DFT results

[HSE06] PtZn3 [P-6m2]: calculated band gap Eg = 0.00 eV
[r2SCAN-L] Nb2PtNi [P4/mmm]: calculated band gap Eg = 0.00 eV